DFT results

compound	symmetry	system	functional	result	experiment
ordered Ga0.75Al0.25P	P-43m, cubic	Cd(Al)	the study of a defect (r2SCAN, against HSE06's band edges)	defect formation energy at mid-gap under the most favorable growth conditions 0.46 eV	-
ZnMnF6	R-3, rhombohedral	-	r2SCAN+U	maximum local magnetic moment 2.51 μB; magnetisation μ0M 0.37 T; energy gain of the FM state over the most stable alternative spin configuration 1 meV per magnetic atom	saturation moment per atom 0.359 μB (LiSbF6 type, 4.2 K, magnetization vs 1/H)
La4Pd3Sn	Pmm2, orthorhombic	-	r2SCAN+rVV10	theoretical density 7.65 g/cm^3; energy above the lowest-energy combination of other phases 57 meV atom⁻¹; cohesive energy (E_coh) 5.03 eV/atom; density of states at the Fermi energy 0.67 per eV per atom	-
RbCuHfTe3	Cmcm, orthorhombic	-	HSE06	calculated Eg^dir 0.32 eV	-
ErPt2Si2	I4/mmm, tetragonal	-	r²SCAN	mean atomic volume 16.9 Å³/atom	-
ordered GaAs0.25P0.75	P-43m, cubic	-	evGW0	calculated bandgap energy 2.15 eV	GaAs0.25P0.75 (alloy, F-43m): band gap 2.12 eV (300 K, indirect, single-crystal epitaxial film, optical measurement)
K3AlSe3	P21/c, monoclinic	-	r²SCAN	calculated bandgap energy 3.05 eV	-
Ca6ZrS8	Fm-3m, cubic	compare: mixture	PBEsol	GGA-PBEsol atomic volume 23.32 Å³/atom; energy of formation ΔEf (GGA-PBEsol) -2.090 eV/atom	-